DFT results

With transition-state theory on rev-vdW-DF2//r²SCAN+rVV10, we obtain for the reaction O-H* + HfCl4 → O-HfCl3* + HCl at a full inhibitor layer of acetic acid (bound by AcOH + OH* → C2H3O2* + H2O; 3.4 per nm²), less one molecule per cell, on amorphous WO₃ with 4.1 OH/nm² (model of the native oxide on W) (1.46 nm² slab cell, gas phase at 10 Pa) (remark: not checked against measurements; a structure isn't fully relaxed; one patch of a glass that a learned potential made; other bonds change too; with estimated vibrations) a log10 of the net turnover frequency in s⁻¹ at 150 °C, neglecting competing reactions of 2.4, a log10 of the net turnover frequency in s⁻¹ at 250 °C, neglecting competing reactions of 2.3 and a log10 of the net turnover frequency in s⁻¹ at 350 °C, neglecting competing reactions of 2.0. Calculations on the magnesium–bromine neutral-atom pair in isolation (lowest state found, repulsive part of V(R), classical collision of moving Mg with stationary Br, lab-frame projectile energy) with scalar-relativistic r²SCAN (remark: not checked against measurements) yield a nuclear stopping power per unit atomic number density at 130 eV of 156 eV Å². With transition-state theory on ωB97M-V//r²SCAN+rVV10, we obtain for Mo(CO)6 adsorbed on a full inhibitor layer of 1-octanethiol (bound by OctSH + OH* → C8H17S* + H2O; 4.5 per nm²), less one molecule per cell, on amorphous Al₂O₃ with 7.2 OH per 100 Å² of surface (1.11 nm² surface unit cell) (remark: not checked against measurements; one patch of a glass that a learned potential made; the slab has a lower form; with estimated vibrations) an E_a(molecular desorption, 250 °C) in the Arrhenius rate law of 0.36 eV, a log10 of the first-order rate constant for molecular desorption in s⁻¹ at 150 °C of 12.1 and a log10 of the first-order rate constant for molecular desorption in s⁻¹ at 250 °C of 12.9. Calculations on a pseudomorphic Ta film on Al(111) with RPBE (remark: the same calculation in r2SCAN+rVV10 missed its lab check on wetting) yield an incremental formation energy per atom of layer 1 vs. unstrained bulk metal (negative values indicate wetting) of 0.76 eV, a layer-resolved formation energy per atom, ML 2, relative to unstrained bulk metal of -0.02 eV, a layer-resolved formation energy per atom, ML 3, relative to unstrained bulk metal of 0.17 eV, a difference in surface energy between the 1 ML-covered and clean substrate, film atoms referenced to the bulk metal of 1.70 J m-2, a first-layer binding energy per atom with respect to isolated gas-phase atoms (positive if bound) of 6.72 eV and an energy per atom to bury the first monolayer beneath the top substrate layer of -0.93 eV. Calculations on the reaction Ta(CH2)(CH3)* → Ta(CH3)* + CH2* on Al-terminated Al3Ta(110) with r²SCAN+rVV10//rev-vdW-DF2 (remark: this method puts whole depositions too far uphill) yield a reaction energy for separately adsorbed reactants and products of 0.97 eV. Calculations on the etch step (*O)2SiF(OH) + HCl(g) → (*O)SiClF(OH) + *OH (HCl breaking the Si-O back bond) on amorphous SiO2 with 4.1 OH per nm² (at a site where one Si atom starts bonded to F at 1.59, O at 1.59, O at 1.61, O at 1.63 Å, 1.45 nm² cell) with RPBE//r²SCAN+rVV10 (remark: r2SCAN+rVV10 missed its lab check on barriers; one patch of a glass that a learned potential made; one site of one small amorphous model; the reference surface relaxed to a lower form; the surface is metastable, as it has a lower form) yield an activation barrier relative to the adsorbed state of 1.68 eV, an E_TS relative to the separated reactants of 1.53 eV and an E_a,rev of 0.70 eV. With DFT-HSE06, we obtain for wurtzite GaN co-doped with Sr (12.5% of cation sites) and Zr (12.5% of cation sites) (cell and ions relaxed to zero stress, one Ga₃₆Sr₆Zr₆N₄₈ SQS cell, single ferroelectric domain) (remark: the same calculation in r2SCAN+rVV10 missed its lab check) a d33 of 6.0 pm/V, a d31 of -2.8 pm/V, a d15 of -4.0 pm/V and a d33,f of a substrate-clamped film along the c axis of 3.73 pm/V. Calculations on the etch step *ZrF5 + HCl(g) → *ZrF5-Cl + H (on 1 O) (HCl splitting its H-Cl bond) on fluorinated monoclinic ZrO2(-111), with 18.0 F per nm² (1.33 nm² supercell) with RPBE//r²SCAN+rVV10 (remark: not checked against measurements; the surface is metastable, as it has a lower form) yield a binding energy of the reactant to the surface (negative if bound) of 0.30 eV. With RPBE//rev-vdW-DF2, we obtain for the surface reaction CHCHCHCHCCHC* + O* ⟶ CHCCHCHCCHC* + OH* on the Ru(101̄1) slab (remark: not checked against measurements) a reaction energy for separately adsorbed reactants and products of 0.23 eV. Calculations on Y substituting for Hf (YHf) in baddeleyite-type HfO₂ (direction-averaged, q = -1, n_def = 1e20 cm⁻³, carrier-phonon scattering not included) with PBEsol (partly with r²SCAN force constants) + T-matrix and Boltzmann transport (remark: the same calculation in r2SCAN missed its lab check on dopants that give free carriers; the host's anharmonic force constants fit less well than usual) yield a lattice thermal conductivity at 300 K with defect scattering from the mass difference only of 12.7 W m⁻¹ K⁻¹. With HSE06 on r²SCAN+rVV10 geometries, we obtain for wurtzite AlN with Sc on 33.3% of the cation sites ((0001) film at -2% biaxial strain, one quasi-random Al32Sc16N48 cell) (remark: this method missed its lab check) a computed bandgap (counting any defect levels) of 4.85 eV. Calculations on single Al atom on suspended single-layer GaS with one V_S in the top face (landing site when arriving from above, periodic 63-atom sheet) with HSE06+rVV10 on r²SCAN+rVV10 geometries yield an energy of the highest occupied state referenced to the atom-side vacuum level of -5.18 eV and a lowest unoccupied eigenvalue aligned to the electrostatic vacuum potential on the atom's side of -4.30 eV. With B2GP-PLYP-D3(BJ)//ωB97X-D3(BJ), we obtain for the gas-phase dissociation CHClBrI → CHClBr + I (remark: not checked against measurements) an energy required to break the bond at T = 0 K of 1.88 eV. With rev-vdW-DF2 on r²SCAN+rVV10 geometries, we obtain for Mo adatom on free-standing 1L 1H-WSe₂ with one top-face Se atom exchanged for O (remark: not checked against measurements; assumes that the spin changes freely) an activation energy for passing through the sheet from above, starting from the landing site of 0.31 eV and an E_a for penetration of the sheet from below, from the landing site of 0.17 eV. Calculations on the wet-etch step in which HF in water breaks the Ga-As bond of the GaAs cluster model GaCl₂(H₂O)-AsH₂ (3 extra explicit H2O, [etchant] = 1 M, incoming ligand coordinates to the metal first) with ωB97M-V/SMD//B3LYP-D4 (remark: this method missed its lab check; the metal has fewer neighbors than in many solids, so may react far more easily than its film; the metal may hold too few waters; ωB97M-V's barriers on metals are below measured ones) yield a gas-phase ΔE_el part of the activation Gibbs energy at 25 °C of -23.8 kJ mol⁻¹, a solvation contribution to the Gibbs free energy of activation (implicit solvent, 25 °C) of 23.5 kJ mol⁻¹, a vibrational zero-point term in the activation Gibbs energy at T = 25 °C of -2.3 kJ mol⁻¹, a thermal enthalpy part of the Gibbs energy barrier at 25 °C of 0.1 kJ mol⁻¹ and an entropic contribution (−TΔS‡) to the Gibbs free energy of activation at 25 °C of 52.6 kJ mol⁻¹. With DFT-HSE06, we obtain for Sb substituting for Hf (SbHf) in ordered Hf₀.₅Zr₀.₅O₂ [Pc, monoclinic] (polar orthorhombic phase, Hf and Zr in alternate (001) planes, charge -2, spin 1/2, about C1 symmetry, nucleus: O with 2 Zr at 2.11 to 2.16 Å, 1 Hf at 2.19 Å and 1 Sb at 2.36 Å, 5.43 Å from the atom with the most spin) (remark: this charge is never the stable one; a lower, rearranged state exists) a p contribution to the site's PAW-sphere spin magnetisation of 0.003 electrons.